{"formula": "TiPd4Al3", "sg": "#166", "case": "(11-20) surface plane, 6.5 Å thick film", "xc": "DFT-PBEsol", "specific surface energy [J m-2]": 1.48}
{"formula": "Fr4HfTe4", "sg": "#121", "case": "(110) surface plane, 21.9 Å thick film", "xc": "MS0", "remark": "doubtful: it includes the strain energy of another functional's geometry", "specific surface energy [J m-2]": 0.18}
{"formula": "NbW2Mo", "sg": "Fm-3m", "case": "(110) surface, 4.5 Å film", "xc": "DFT (r2SCAN)", "specific surface energy [J m-2]": 3.04}
{"formula": "Be2ZnSe3", "sg": "#9", "case": "(010) surface plane, 16.9 Å thick film", "xc": "BEEF-vdW", "remark": "doubtful: it includes the strain energy of another functional's geometry", "specific surface energy [J m-2]": 0.47}
{"formula": "Cd3HgS2Se2", "sg": "#160", "case": "(11-20) surface plane, 6.3 Å thick film", "xc": "DFT (LDA)", "remark": "doubtful: it includes the strain energy of another functional's geometry", "specific surface energy [J m-2]": 0.45}
{"formula": "Sr3Si2As4", "sg": "#15", "case": "(001) surface plane, 9.3 Å thick film", "xc": "PET-OMat-S+D3(BJ) (machine-learned potential)", "specific surface energy [J m-2]": 0.59}
{"formula": "V3Ru4Ni", "sg": "#139", "case": "(100) surface plane, 6.3 Å thick film", "xc": "hybrid DFT (HSE06)", "remark": "doubtful: it includes the strain energy of another functional's geometry", "specific surface energy [J m-2]": 2.96}
{"formula": "ZrTi4", "sg": "I4/m", "case": "(001) surface, 8.3 Å film", "xc": "DFT (r2SCAN)", "specific surface energy [J m-2]": 1.72}
{"formula": "Tl5BiTe4", "sg": "#12", "case": "(100) surface plane, 9.6 Å thick film", "xc": "DFT (r2SCAN)", "specific surface energy [J m-2]": 0.13}
{"formula": "MnCu2Zn6", "sg": "#12", "case": "(010) surface plane, 7.6 Å thick film", "xc": "vdW-DF-cx", "remark": "not the ground state; doubtful: it includes the strain energy of another functional's geometry", "specific surface energy [J m-2]": 1.87}
{"formula": "Ag4Al3", "sg": "Immm", "case": "(100) surface, 6.1 Å film", "xc": "hybrid DFT (HSE06)", "remark": "doubtful: it includes the strain energy of another functional's geometry", "specific surface energy [J m-2]": 1.00}
{"formula": "α-UO3", "sg": "P-3m1", "case": "(10-10) surface, 9.8 Å film", "xc": "hybrid DFT (HSE06)", "specific surface energy [J m-2]": 0.63}
{"formula": "NiTi martensite", "case": "(100) surface plane, 11.3 Å thick film", "xc": "hybrid DFT (HSE06)", "remark": "doubtful: it includes the strain energy of another functional's geometry", "specific surface energy [J m-2]": 2.31}
{"formula": "Hf2NbGa", "sg": "P4/mmm", "case": "(110) surface, 4.9 Å film", "xc": "PET-MAD-S 1.6 (machine-learned potential)", "specific surface energy [J m-2]": 1.92}
{"formula": "BiIn2GaS6", "sg": "#11", "case": "(010) surface plane, 7.6 Å thick film", "xc": "DFT-PBEsol", "specific surface energy [J m-2]": 0.36}
{"formula": "HfCoSi3", "sg": "#65", "case": "(100) surface plane, 7.6 Å thick film", "xc": "DFT (r2SCAN)", "specific surface energy [J m-2]": 1.93}